## Y₂PtTe [R3m]
DFT-LDA results
theoretical band gap: 0.0 eV

## MgHfBi, (100)-cut slab, ~11 Å slab cut parallel to {110} of the tetragonal parent structure, with Al occupying the outermost Mg sites
HISS results
theoretical band gap: 0.0 eV

## HfCoSi (001) surface [Pnma], 14.0 Å thick
HISS results
theoretical band gap: 0.0 eV

## TaVMoC₂ (112̄0) surface [R3m], 4.5 Å thick
HSE results
theoretical band gap: 0.0 eV